* ScInGa$_{2}$O$_{6}$ [R3], (0001) plane strained biaxially by -0.75%: DFT (r2SCAN) calculated band gap 3.30 eV
* MnS [R-3m], +3% biaxial strain in the (10-10) plane: revPBE largest spin moment on one atom 4.308 μB; vs measured: unstrained MnS (α, Fm-3m): ordered moment 5 μB (for Mn, 4.2 K)